Calculations on Zn_La in A-type lanthana (charge +1, spin 1, about Cs symmetry, nucleus: La with 7 O at 2.35 to 2.81 Å, 2.76 Å from the atom with the most spin, mean of 2 alike) with r²SCAN on HSE06 geometries (remark: a lower, rearranged state exists; the isotropic part lacks core polarization) yield an isotropic hyperfine constant a_iso of ¹³⁹La of -8.10 MHz and an anisotropic ¹³⁹La hyperfine coupling constant b (A∥ = a + 2b) of -0.66 MHz.